* monoclinic ZrO2 [P21/c], at 7.5 GPa: MACE-MPA-0 (machine-learned potential) ΔH relative to P42/nmc -16.10 meV per atom
* HfO2 [Pca21], at 8 GPa: DFT-PBE ΔH relative to P42/nmc -24.56 meV per atom